PBEsol gives Al2 As1 P1 (No. 156) ((11-20) in-plane biaxial strain of +1.2%) a lowest optical phonon at the zone centre (negative if imaginary) of 85.11 cm⁻¹, a mean lattice thermal conductivity at 300 K of 44.52 W/(m K), a lattice thermal conductivity across the c axis at 300 K of 49.58 W/(m K), a lattice thermal conductivity along the c axis at 300 K of 34.41 W/(m K) and a mean lattice thermal conductivity at 300 K with a single isotope of each element of 44.52 W/(m K).